DFT results

With HSE06 (relaxed in HSE06) + transition-state theory with r2SCAN prefactors, we obtain for hydrogen interstitial (H_i) in amorphous Ga₂O₃ (180-atom supercell, sample 3) (remark: a learned potential made the glass; the activation energy is too high, to judge by measurements) a log10 D (cm²/s) at 100 °C, q = +1 of -18.1, a log10 D (cm²/s) at 200 °C, q = +1 of -14.6, a log10 D (cm²/s) at 300 °C, q = +1 of -12.3 and a log10 D (cm²/s) at 400 °C, q = +1 of -10.7. With harmonic transition-state theory on r2SCAN+rVV10//rev-vdW-DF2, we obtain for CHCHO* → C₂H₂* + O* on Co(0001) (remark: the same calculation in rev-vdW-DF2 missed its lab check on barriers) a log10 of the forward rate constant in s⁻¹ at 200 °C of 4.8, a log10 of the forward rate constant in s⁻¹ at 300 °C of 6.3, a log10 of the forward rate constant in s⁻¹ at 400 °C of 7.3 and a log10 of the backward rate constant in site⁻¹ s⁻¹ at 300 °C and unit coverages of -1.8. Calculations on CCHCHC(O)CHC* → CCHCHCCHC* + O* on Rh(111) with r2SCAN+rVV10//rev-vdW-DF2 (remark: the same calculation in rev-vdW-DF2 missed its lab check; the slab's lower magnetic state isn't used) yield an activation energy (E_a) relative to the adsorbed reactant state of 1.07 eV. With ωB97M-V//ωB97X-D3(BJ), we obtain for gaseous MoCl3(PMe3)2 (name: trichlorobis(trimethylphosphine)molybdenum) a weight of Mo-centered 4d orbitals in the vertical-ionization hole orbital of 69 %, a weight of Cl-centered 3p orbitals in the vertical-ionization hole orbital of 28 % and a r.m.s. radius of the orbital that loses an electron on vertical ionisation of 1.7 Å.